DFT results

a 3-atom Ru cluster on monolayer 1T-HfS2 (unreacted with the surface) was studied in r²SCAN+rVV10 (remark: this method missed its lab check; a much lower form may have been missed; rests on an intact structure that is metastable against reacting with the surface; the heaped form may be barely stable, or a saddle), where its energy of the heaped or upright form less the flat-lying form equals 4.65 eV.